Crystal, Symmetry, Case, Functional, Remark, Result
RbAlS2, C2/c, -, HSE06+BSE, -, median energy of optical excitations 7.044 eV
Cd2PbS3, "P-3m1, #164", on the lattice of Mg2PbS3, PBEsol, doubtful: the gap is so narrow that the bands may be inverted, harmonic average of the effective mass of holes over crystal directions 0.429 mₑ